Simulation summary

Crystal	Case	Theory	Remark	Result
a-SiO2 with a surface OH coverage of 4.1 per nm²	reaction O-H* + Ru(acac)3 → O-Ru(acac)2* + Hacac (Ru(acac)3 = tris(acetylacetonato)ruthenium) at a full inhibitor layer of acetic acid (bound by AcOH + OH* → C2H3O2* + H2O; 3.4 per nm²), less one molecule per cell,, 10 Pa gas pressure, 1.45 nm² cell	transition-state theory on r2SCAN+rVV10	not checked against measurements; from a constrained structure, not a true saddle; one patch of a glass that a learned potential made; the slab has a lower form; the top may be a constrained point on the way into the layer; with estimated vibrations	log10 of the reactive uptake coefficient at 250 °C -14.1
a-HfO2 with a surface OH coverage of 6.7 per nm²	reaction O-H* + Hf(OiPr)4 → O-Hf(OiPr)3* + iPrOH (Hf(OiPr)4 = tetraisopropoxohafnium), 10 Pa gas pressure, 2.39 nm² cell	transition-state theory on rev-vdW-DF2//r2SCAN+rVV10	this method missed its lab check on sticking probabilities; one patch of a glass that a learned potential made	Arrhenius activation energy referenced to the adsorbed state at 250 °C 0.68 eV; log10 k_fwd (k_fwd in s⁻¹, adsorbed reactant) at 250 °C 6.2; log10 of the backward rate constant (s⁻¹) at 250 °C 13.0; log10 of the reactive uptake coefficient at 250 °C 0.0
disordered RuO2 layer on Ru(0001), with 3.8 OH per nm² (a model of ruthenium's native oxide), carrying the product of O-H* + MoOF4 → O-MoOF3* + HF	reaction MoOF3* + H2 → MoHOF2* + HF, 10 Pa gas pressure, 1.57 nm² cell	transition-state theory on rev-vdW-DF2//r2SCAN+rVV10	not checked against measurements; its electronic state is in doubt; one patch of a glass that a learned potential made	Arrhenius activation energy referenced to the adsorbed state at 250 °C 1.49 eV; log10 k_fwd (k_fwd in s⁻¹, adsorbed reactant) at 250 °C -4.3; log10 of the backward rate constant (s⁻¹) at 250 °C 8.3; log10 of the reactive uptake coefficient at 250 °C -17.1
pristine W(110)	reaction Hf(NMe2)4 → C8H23HfN4* + H* (by C-H scission; Hf(NMe2)4 = tetrakis(dimethylamido)hafnium) at a full inhibitor layer of diethyl disulfide (bound by Et2S2 → 2 C2H5S*; 2.7 per nm²), less one molecule per cell,, slab cell with a surface area of 1.48 nm²	optB88-vdW//r2SCAN+rVV10	not checked against measurements	ΔE, separated reactants → adsorbed products -1.37 eV